Computed values

BN in F-43m, B on N's site, net spin 1 μB at charge +1 and 2 μB at charge 0 | DD-r2SCAN (remark: the spin is unsure) | offset ΔQ of the potential energy curve minima for charge states +1 and 0: 0.97 amu^½ Å | maximum atomic displacement between charge states +1 and 0: 0.21 Å
monoclinic ZrO2 in P21/c, Pd on Zr's site, net spin 0 μB at charge 0 and 1 μB at charge -1 | DD-r2SCAN | offset ΔQ of the potential energy curve minima for charge states 0 and -1: 1.96 amu^½ Å | maximum atomic displacement between charge states 0 and -1: 0.24 Å
interstitial H near the interface of Al2O3 on In0.5Ga0.5As(110), 0.1 Å into the In0.5Ga0.5As from interface 2, the lower (110) face of In0.5Ga0.5As against Al2O3, bonded to 1 As at charge +1, bonded to 1 Ga at charge -1 | HSE06 (remark: one site in one model; one charge is only metastable; its depth differs with its charge; this method missed its lab check; includes rebonding) | total mass-weighted displacement, +1/0: 10.2 amu^½ Å
C in Fd-3m, Au on C's site, net spin 1 μB at charge +2 and 2 μB at charge +1 | HISS (remark: the spin is unsure) | offset ΔQ of the potential energy curve minima for charge states +2 and +1: 1.50 amu^½ Å | maximum atomic displacement between charge states +2 and +1: 0.09 Å
α-quartz SiO2 in P3221, C on Si's site next to a vacancy of O, net spin 0 μB at charge +2 and 1 μB at charge +1, in a metastable form at charge +1 | r²SCAN (remark: one charge is never the lowest (negative U); an unsure charge correction) | offset ΔQ of the potential energy curve minima for charge states +2 and +1: 2.60 amu^½ Å | maximum atomic displacement between charge states +2 and +1: 0.39 Å
alpha-Al₂O₃, Na_Al defect, spin magnetic moments of 1 and 0 μB in charge states -1 and -2, respectively | DD-r2SCAN | offset ΔQ of the potential energy curve minima for charge states -1 and -2: 1.50 amu^½ Å | maximum atomic displacement between charge states -1 and -2: 0.15 Å
4H-SiC, Cᵢ-Cl_C complex, h configuration on the C sublattice, M(q = +1) = 0 μ_B, M(q = 0) = 1 μ_B, with the q = +1 state metastable | HSE06 (remark: it has rearranged away from the named sites) | offset ΔQ of the potential energy curve minima for charge states +1 and 0: 0.99 amu^½ Å | maximum atomic displacement between charge states +1 and 0: 0.13 Å
β-Si3N4 in P63/m, Mg on Si's site next to Si on N's site, on the N site with 3 Si neighbours at a mean 1.74 Å, net spin 0 μB at charge +3 and 1 μB at charge +2 | r²SCAN (remark: it has rearranged away from the named sites) | offset ΔQ of the potential energy curve minima for charge states +3 and +2: 5.12 amu^½ Å | maximum atomic displacement between charge states +3 and +2: 0.96 Å
interstitial O near the interface of SiO2 on the polar faces of 4H-SiC, 5.0 Å into the amorphous SiO2 from interface 2, the C face, (000-1), of 4H-SiC against SiO2, bonded to 2 Si at charge 0, bonded to 2 Si at charge -2 | HSE06 (remark: one site in one model; includes a wider rearrangement of the stack; the defect moves or rebonds away from this site; not converged with the cell's size; its depth differs with its charge; this method missed its lab check; includes rebonding) | total mass-weighted displacement, -1/-2: 15.5 amu^½ Å
beta-Ga₂O₃ in #12, v_O-Li_Ga complex, Ga site with 6 O neighbours at a mean 2.00 Å and O site with 3 Ga neighbours at a mean 1.87 Å, magnetic moment 1 μ_B at q = -1 and 0 μ_B at q = -2, metastable configuration at q = -1 | r²SCAN (remark: one charge is never the lowest (negative U)) | offset ΔQ of the potential energy curve minima for charge states -1 and -2: 3.15 amu^½ Å | maximum atomic displacement between charge states -1 and -2: 0.23 Å
rutile GeO2 in P42/mnm, Y on Ge's site, net spin 2 μB at charge +1 and 1 μB at charge 0 | HISS | offset ΔQ of the potential energy curve minima for charge states +1 and 0: 2.79 amu^½ Å | maximum atomic displacement between charge states +1 and 0: 0.18 Å
wurtzite GaN, v_N-S_N complex, spin magnetic moments of 1 and 0 μB in charge states +1 and 0, respectively | DD-r2SCAN | offset ΔQ of the potential energy curve minima for charge states +1 and 0: 2.71 amu^½ Å | maximum atomic displacement between charge states +1 and 0: 0.18 Å
diamond cubic Si in #227, Sn_Si-Au_Si complex, spin magnetic moments of 2 and 1 μB in charge states +1 and 0, respectively | HSE06 (remark: the spin is unsure) | offset ΔQ of the potential energy curve minima for charge states +1 and 0: 2.32 amu^½ Å | maximum atomic displacement between charge states +1 and 0: 0.12 Å
w-AlN, Al_N defect, M_tot = 1 μ_B at q = +3, M_tot = 0 μ_B at q = +2, metastable state at q = +2 | HSE06 (remark: one charge is never the lowest (negative U)) | offset ΔQ of the potential energy curve minima for charge states +3 and +2: 1.74 amu^½ Å | maximum atomic displacement between charge states +3 and +2: 0.16 Å